| Crystal | Symmetry | Functional | Absorption cross section per unit volume of a small sphere in water from 400 to 700 nm [μm²/μm³] | Absorption cross section per unit volume of a small sphere in water from 700 to 1350 nm [μm²/μm³] |
|---|---|---|---|---|
| CrCo5Al4 | P4/mmm | DFT-r2SCAN | 12 | 5.5 |